Computed values

- AlHfAu2 [Fm-3m]: r2SCAN meta-GGA density 14.02 g/cm³, energy above competing phases 49 meV/atom, cohesive energy 4.72 eV/atom, states at Fermi level 0.26 per eV per atom
- KUO6As [Cmme]: DFT (PBE) density 4.06 g/cm³, energy above competing phases -22 meV/atom, cohesive energy 5.47 eV/atom
- MnLi2O2F [C2/m]: r2SCAN+U density 3.74 g/cm³
- SnScS2Br [Pnma]: DFT (PBE) density 3.82 g/cm³, energy above competing phases 10 meV/atom, cohesive energy 4.25 eV/atom